When non-polar orthorhombic (Pbcn) HfO2 with Zr on 75% of the cation sites, with the dopants filling adjacent cation planes in turn, normal to the polar phase's c axis (stress-free, Zr24Hf8O64 cell) is calculated with PBEsol (remark: not checked against measurements), the energy relative to the polar Pca21 phase is 96.3 meV per formula unit.
When P42/nmc tetragonal Hf0.5Zr0.5O2 containing 12.5% aluminum and 12.5% tantalum on the metal sites (fully relaxed, single Hf12Zr12Al4Ta4O64 SQS) is calculated with LDA (remark: the same calculation in r2SCAN+rVV10 missed its lab check; the tetragonal cell is distorted, and is tetragonal only on average), the energy relative to the polar Pca21 phase is -7.4 meV per formula unit.
When P42/nmc tetragonal ZrO2 containing 12.5% gadolinium and 12.5% tantalum on the metal sites (fully relaxed, single Zr24Gd4Ta4O64 SQS) is calculated with r2SCAN+rVV10 (remark: this method missed its lab check), the energy relative to the polar Pca21 phase is -20.3 meV per formula unit.
When tetragonal (P42/nmc) ZrO2 with Gd on 6.25% of the cation sites, Ce on 3.12% of the cation sites and compensating vacancies on 1.56% of the O sites (stress-free, one quasi-random Zr29Gd2CeO63 cell) is calculated with PBEsol (remark: the same calculation in r2SCAN+rVV10 missed its lab check), the energy relative to the polar Pca21 phase is -5.8 meV per formula unit.